Calculated properties

C15 HfNi2 (space group Fd-3m) / vdW-DF-cx / mean density of states in a window of roughly ±0.2 eV centred on EF: 0.649 states/eV per atom
HfZrCrN3 (space group Imm2), at 4 GPa / GGA-PBEsol (remark: doubtful) / maximum first-shell bond length around chromium: 1.764 Å / volumetric change: -1.431 %
ScBi2TiO6 (space group R3) / RPBE / calculated bandgap: 0.0 eV
CrScCa3O6 (space group #167) / PBE+U / ΔHf: -3.2 eV/atom